{"compound": "CaZnIn", "space_group": "No. 139", "method": "DFT-PBEsol", "average DOS within approximately ±0.2 eV of the Fermi level [states/eV per atom]": 0.478, "isotropic shear modulus μ (Hill approximation) [GPa]": 25.40, "E_Hill [GPa]": 63.45, "c11 [GPa]": 79.42, "c12 [GPa]": 13.08, "c13 [GPa]": 30.82}
{"compound": "Al2GeSe", "space_group": "I-42d", "system": "+3% biaxial strain in the (001) plane", "method": "DFT-PBEsol", "remark": "doubtful", "ε_s": 14.7}